Calculated properties

| crystal | space group | case | functional | result |
|---|---|---|---|---|
| C$_{2}$H$_{2}$N$_{6}$O$_{4}$ | P2$_{1}$/c, monoclinic | at 1.5 gigapascals | DD-RSH-CAM | calculated smallest direct gap 7.065 eV |
| lithium niobite | P6$_{3}$/mmc, hexagonal | - | r²SCAN | mean electron effective mass 1.66 m_e |
| Hf3 S1 Se1 Te4 | P3m1, trigonal | at 8 gigapascals | r²SCAN | density of states within about 0.2 eV of the Fermi level 0.232 states/eV per atom |
| Co1 Ni2 Pd1 | P4/mmm, tetragonal | -1% isotropic strain within the (001) plane | PBEsol+SOC | net magnetic moment 0.81 μB/atom |
| TbNi4Au | F-43m | - | GGA-PBEsol | net magnetic moment 1.15 μB/atom |
| Mn1 Ni2 Pt1 W2 | P4mm, tetragonal | -1.6% isotropic strain within the (100) plane | HSE | calculated band gap 0.00 eV |
| Lu5HfN6 | C2/m | on the lattice of Sc5HfN6 | GGA-PBEsol | calculated band gap 0.00 eV |
| B2 Fe1 Pd1 | Imma, orthorhombic | - | LDA | density of states within about 0.2 eV of the Fermi level 0.559 states/eV per atom; spin polarisation near the Fermi level -47.35 %; largest spin moment on one atom 0.752 μB |